DFT results

According to SevenNet-l3i5 (machine-learned potential), WScMgCaO6 (No. 8) has a Hill shear modulus of 65.79 GPa, a Young's modulus (Voigt–Reuss–Hill average) of 172.4 GPa, a highest Γ-point phonon frequency of the simulation cell of 816.6 cm⁻¹, an excess enthalpy over a mechanical mixture of C2/m Ca2ScWO6 and C2/m Mg2ScWO6 of 12.17 meV per atom, a Hill-averaged Poisson ratio of 0.310 and a polycrystalline longitudinal sound velocity of 6.683 km s⁻¹.